Simulation summary

Formula, Space group, Functional, Result
YPd2Cu3, P6/mmm, DFT-r2SCAN, elastic constant C11 207 GPa; elastic constant C12 104 GPa; elastic constant C13 87.8 GPa; elastic constant C33 246 GPa; elastic constant C44 45.6 GPa
CoFeSe4, P2/m, r2SCAN+rVV10, elastic constant C11 48.3 GPa; elastic constant C12 32.0 GPa; elastic constant C13 30.6 GPa; elastic constant C22 132 GPa; elastic constant C23 48.3 GPa; elastic constant C33 121 GPa
LiMg(SO4)F, P-1, DFT-r2SCAN, elastic constant C45 5.5 GPa; elastic constant C46 3.1 GPa; elastic constant C56 -0.6 GPa
Zr2NiN, Cmcm, DFT-r2SCAN, elastic constant C44 67.6 GPa; elastic constant C55 94.6 GPa; elastic constant C66 31.0 GPa